Crystal; Symmetry; Functional; Result
Pd5CuAl4; P4/mmm; r²SCAN; "second-order elastic constant C11 194 GPa; second-order elastic constant C12 165 GPa; second-order elastic constant C13 156 GPa; second-order elastic constant C33 202 GPa; second-order elastic constant C44 91.6 GPa; second-order elastic constant C66 94.4 GPa"
LiIrSb; P4/nmm; r²SCAN; "shortest Ir–Sb bond length 2.65 angstrom; shortest Li–Ir bond length 2.75 angstrom"
Ba2Pd12Sn7; P-3; r²SCAN; "occupation n_5p per Ba atom 5.9; mean energy of the filled barium 5p states measured from the Fermi level -13.35 eV; occupation n_4d per Pd atom 9.4; mean energy of the filled palladium 4d states measured from the Fermi level -3.04 eV; occupation n_5s per Sn atom 1.5; mean energy of the filled tin 5s states measured from the Fermi level -7.65 eV"
BaLa3Mn4O10; Cc; r2SCAN+U; E_f -2.86 eV per atom